Computed values

With SCAN, we obtain for AlBiSe (P21/m) a calculated band gap E_g of 0.6 eV.
With Stillinger-Weber (force field), we obtain for CdZn3S3Te (P3m1) a c44 of 29.28 GPa, a Voigt-Reuss-Hill Poisson ratio ν_VRH of 0.320, a longitudinal sound velocity v_l (polycrystalline) of 5.483 km s⁻¹, a shear sound speed (polycrystalline) of 2.820 km s⁻¹ and a θ_D from the mean sound velocity of 329.3 K.
Calculations on Y2LuAlO6 (R-3) (+1% biaxial strain in the (10-10) plane) with SevenNet-l3i5+D3(BJ) (machine-learned potential) yield a volume of 12 Å³/atom.
Calculations on Ba2SiGe (Amm2) with DFT-r2SCAN yield an average DOS within approximately ±0.2 eV of the Fermi level of 0.247 states/eV per atom, an orientationally averaged unscreened plasma frequency of 1.592 eV and a ⟨ρλ⟩ (orientational average) of 82.39 10⁻¹⁶ Ω m².
With DFT-HSE06, we obtain for YSc4InN6 (Pmmm) a calculated band gap E_g of 1.4 eV.
Calculations on GeSb2S4 (R-3m) with rVV10 yield an incompressibility of 42 GPa.
With DFT-PBEsol, we obtain for ScCoIr2B2 (Cccm) a volume of 12 Å³/atom.
Calculations on KSe (Immm) with r2SCANh yield a calculated band gap E_g of 1.8 eV.
Calculations on YScCSe (P-6m2) with DFT (LDA) yield a volume of 17 Å³/atom.
With SCAN, we obtain for Co7Al (Fm-3m) an average DOS within approximately ±0.2 eV of the Fermi level of 0.610 states/eV per atom, a spin polarization near the Fermi level of -37.17 % and a maximum local spin moment of 1.643 Bohr magnetons.
With rSCAN, we obtain for Mg2HfTiN4 (P2/m) (remark: doubtful) an effective mass of electrons of 0.44 m_e.
Calculations on Nb2Mo4IrPt (Pm) with TPSS yield a calculated band gap E_g of 0.0 eV.
With PET-OMAD-S (machine-learned potential), we obtain for Li2GeMoN4 (I-4) (ε_biax = +2% in the (001) plane) a ΔE vs. the undeformed cell of 2.787 meV/atom and a half-trace of the in-plane stress tensor (compression negative) of 1.944 GPa.
Calculations on MgAs2O6 (C2/m) with r2SCAN+D3(BJ) yield an ε(0) of 17.
Calculations on Rb2CuAgZn2Se4 (C2/m) with DFT-r2SCAN yield an effective mass of electrons of 0.27 m_e.
Calculations on Zr3SiS (Cmcm) with DFT-HSE06 yield an average DOS within approximately ±0.2 eV of the Fermi level of 0.294 states/eV per atom.
Calculations on FeIr4Ge3 (P4/mmm) with HSEsol yield a net spin moment of 0.5 μB per atom.
Calculations on TaTiCN (Pmm2) with PET-OMat-S (machine-learned potential) yield an E_form of -0.8 eV/atom.
With SevenNet-l3i5+D3(BJ) (machine-learned potential), we obtain for BeZnS2 (Pmn21) an incompressibility of 85 GPa.
Calculations on CdNbAu2 (P4/mmm) with DFT-PBEsol yield a c13 of 130.9 GPa, a c33 of 186.4 GPa, a c44 of 60.60 GPa, a Voigt-Reuss-Hill Poisson ratio ν_VRH of 0.365, a longitudinal sound velocity v_l (polycrystalline) of 3.816 km s⁻¹ and a shear sound speed (polycrystalline) of 1.757 km s⁻¹.
With PET-OMat-S (machine-learned potential), we obtain for AlInTe2 (I222) a volume of 31 Å³/atom.
Calculations on ZrSn2O6 (P-31m) with DFT-r2SCAN yield an effective mass of electrons of 0.40 m_e.
With HSE06+D3(BJ), we obtain for Sn2TaSe4Te2 (P3m1) an average DOS within approximately ±0.2 eV of the Fermi level of 0.284 states/eV per atom.
Calculations on HgSn (Pm-3m) with DFT-HSE06 yield an average DOS within approximately ±0.2 eV of the Fermi level of 0.364 states/eV per atom and a Fermi-surface average of v_F of 15.19 10⁵ m/s.